When YPd2In (Fm-3m) (compare: structure) is calculated with RPBE against the same structure, the DFT-RPBE total energy minus that of the lower structure reported for this attempt is 0.0 meV/atom.

When CrTeI (I41md) is calculated with r2SCAN+rVV10, the enthalpy of formation is -0.54 eV/atom.

When NbO2I (P21/m) is calculated with a calculation of effective masses (r2SCAN on HSE06+D3's structure, without spin-orbit coupling), the lowest hole effective mass in any crystal direction is 0.44 m_0, the hole effective mass in the heaviest direction is 1.84 m_0, the vertical energy spacing from the valence band edge to the next band below is 0.36 eV, the closest approach in energy of the next band to the lowest conduction band in the vicinity of the CBM is 0.11 eV and the minimum VB1–VB2 splitting over states near the VBM is 0.01 eV.

When Li2Y2S3 (R-3m) is calculated with r2SCAN+rVV10, the width of the transparency window above the lowest plasmon is 1.03 eV, the spectral bandwidth of optical hyperbolicity is 1.23 eV, the C* (CIE L*C*h) is 16, the CIELAB lightness is 73, the CIELAB red–green component is -15 and the b* is -3.